Calculated properties

[DFT-HSE06] CoRh4 (I4/m): mean atomic volume = 13.5 Å³ per atom